Formula	Case	Method	Remark	Electronic free energy relative to Ab Bc stacking with 3×10¹³ holes per cm² [meV per unit cell]	Electronic free energy relative to Ab Bc stacking with 1×10¹³ holes per cm² [meV per unit cell]	Electronic free energy relative to Ab Bc stacking with 0.3×10¹³ holes per cm² [meV per unit cell]	Electronic free energy relative to Ab Bc stacking with no carriers [meV per unit cell]
a parallel bilayer of BN midway between Ab Bc and Ab Ca stacking	sites lettered from the bottom, anions in capitals, doped by two symmetric gates, carriers at 300 K, atoms held fixed	LDA	not checked against measurements	3.63	4.36	4.57	4.65